Simulation summary

ordered Hf$_{0.5}$Zr$_{0.5}$N (Pmmn), neutral vacant nitrogen site ($\mathrm{Va_{N}}$), 32-atom cell | r2SCAN+D3(BJ) | electronic DOS in a window of about ±0.4 eV centered on the Fermi energy: 0.289 states/eV per atom
ZrSiS (P4/nmm), As substituting for Si, 1 in 8 | DFT-PBEsol | substitution energy E$_{sub}$: 0.26 eV
C15b YbCu$_4$In, neutral indium antisite on the ytterbium site ($\mathrm{In_{Yb}}$), 24-atom cell | r2SCAN-L | electronic DOS in a window of about ±0.4 eV centered on the Fermi energy: 0.405 states/eV per atom
In$_3$Au$_4$Sb$_3$Bi$_2$ (Cm), neutral vacant gold site ($\mathrm{Va_{Au}}$) (next to 3 Bi and 5 Sb), 36-atom cell | DFT-r2SCAN | electronic DOS in a window of about ±0.4 eV centered on the Fermi energy: 0.381 states/eV per atom
Heusler TiCu$_2$Al, arsenic-on-aluminum substitution ($\mathrm{As_{Al}}$), 1 in 8 | DFT-PBEsol | electronic DOS in a window of about ±0.4 eV centered on the Fermi energy: 0.506 states/eV per atom
Ca5Ag (C2/m) | vdW-DF2 (remark: doubtful: it includes the strain energy of another functional's geometry) | E$_{form}$: -0.13 eV/atom
Ca$_6$VSO$_7$ (F-43m) | DFT-HSE06 | net magnetization: 0.07 Bohr magnetons per atom
Pd2Cu2Sn (C2/m), Pt substituting for Pd, 1 in 12 | DFT-HSE06 | electronic DOS in a window of about ±0.4 eV centered on the Fermi energy: 0.292 states/eV per atom
MgAl2GeN4 (Pm), neutral Mg-on-Ge antisite, 32-atom cell | DFT-r2SCAN | calculated largest energy gap near the Fermi level: 2.854 eV | calculated HOMO-LUMO energy gap ΔE$_{HL}$: 0.020 eV
Hf2Cr3Ir (P63/mmc) | TM | electronic DOS in a window of about ±0.4 eV centered on the Fermi energy: 0.934 states/eV per atom
AlB2-type tantalum diboride, tellurium-on-boron substitution ($\mathrm{Te_{B}}$), 1 in 16 | SG4 | electronic DOS in a window of about ±0.4 eV centered on the Fermi energy: 0.362 states/eV per atom
Ta4IrCo (P4/mcc), (101) surface, 9.8 Å film | PET-OMat-S (machine-learned potential) | surface formation energy: 2.46 J m-2
tetragonal CsO2 (I4/mmm), (001) surface, 14.3 Å film | DFT-r2SCAN | electronic DOS in a window of about ±0.2 eV centered on the Fermi energy: 2.387 states/eV per atom
Y$_2$Pt$_3$NiGe$_4$ (C222), gallium-on-germanium substitution ($\mathrm{Ga_{Ge}}$) (site 2 of 3), 1 in 12 | TM (remark: doubtful: it includes the strain energy of another functional's geometry) | substitution energy E$_{sub}$: -0.28 eV
ScRh2NiB (P4/mmm), neutral Rh-on-Sc antisite, 30-atom cell | DFT-r2SCAN | electronic DOS in a window of about ±0.4 eV centered on the Fermi energy: 0.476 states/eV per atom | spin polarisation of the electronic states near the Fermi level: -29.95 % | M$_{tot}$ per cell: 3.615 μB | maximum spin magnetic moment on a single atom: 1.765 μB
FeCo2NiSe6 (R3), neutral Ni-on-Co antisite (site 1 of 2), 30-atom cell | DFT-PBEsol | electronic DOS in a window of about ±0.4 eV centered on the Fermi energy: 0.689 states/eV per atom
Y$_3$Zn$_2$Ga(110) surface (P4/mmm), 7.5 Å film | DFT-r2SCAN | work function: 3.69 eV
cubic zinc peroxide, zirconium-on-zinc substitution ($\mathrm{Zr_{Zn}}$), 1 in 16 | DD-r2SCANH | M$_{tot}$ per cell: 2 μB | maximum spin magnetic moment on a single atom: 0.230 μB
ordered In$_{0.5}$Ga$_{0.5}$P$_{0.75}$As$_{0.25}$ (Amm2), silicon-on-indium substitution ($\mathrm{Si_{In}}$), 1 in 8 | r2SCAN+rVV10 | substitution energy E$_{sub}$: 1.27 eV
TaSn2SSe5 (P3m1), Sb substituting for Sn (next to 6 Se), 1 in 8 | r2SCAN+D3(BJ) | substitution energy E$_{sub}$: 0.94 eV
Cu$_3$Al$_2$InSe$_6$ (C2) | TASK | calculated band gap: 1.24 eV
Nb3Ru4Cu (I4/mmm), (100) surface, 6.6 Å film | DFT-r2SCAN | electronic DOS in a window of about ±0.2 eV centered on the Fermi energy: 0.940 states/eV per atom
ramsdellite-type titania(100) surface, 4.7 Å film | DFT-PBEsol | ionization potential (IP): 8.06 eV; vs lab value: TiO2 (anatase, I41/amd): ionisation energy 7.3 eV (valence band maximum relative to vacuum)
La$_9$AlSn$_2$ (P4/mmm) | DFT-r2SCAN | electronic DOS in a window of about ±0.4 eV centered on the Fermi energy: 1.154 states/eV per atom
ordered HgSe$_{0.5}$Te$_{0.5}$ (I-42d), sulfur-on-tellurium substitution ($\mathrm{S_{Te}}$), 1 in 8 | WC | calculated HOMO-LUMO energy gap ΔE$_{HL}$: 0.000 eV
MgTiIrPt (I-4m2) | DFT-PBEsol | B$_0$: 197 GPa
Cd$_3$Zn$_3$S$_2$Se$_4$ (Pm), tellurium-on-sulfur substitution ($\mathrm{Te_{S}}$) (next to 2 Cd and 2 Zn), 1 in 4 | DFT-PBEsol | substitution energy E$_{sub}$: 1.02 eV
SrTiPd$_6$ (P4/mmm) | DFT-r2SCAN | electronic DOS in a window of about ±0.4 eV centered on the Fermi energy: 0.537 states/eV per atom
LaPd$_4$Ga (Cmmm), zinc-on-gallium substitution ($\mathrm{Zn_{Ga}}$), 1 in 6 | DFT-PBEsol | substitution energy E$_{sub}$: 0.58 eV
CrPt$_6$Au (P4/mmm), neutral chromium antisite on the platinum site ($\mathrm{Cr_{Pt}}$) (next to 4 Cr and 8 Pt), 32-atom cell | DFT-PBEsol (remark: doubtful) | electronic DOS in a window of about ±0.4 eV centered on the Fermi energy: 0.991 states/eV per atom | spin polarisation of the electronic states near the Fermi level: 25.11 % | M$_{tot}$ per cell: 5.673 μB | maximum spin magnetic moment on a single atom: 2.165 μB
MgCu$_2$GeSe$_4$(100) surface (I-42m), 5.7 Å film | DFT-r2SCAN | electron affinity χ: 3.56 eV
ordered In$_{0.8}$Ga$_{0.2}$As$_{0.6}$Sb$_{0.4}$(11-20) surface (R3m), 8.7 Å film | DFT-PBEsol | surface formation energy: 0.42 J m-2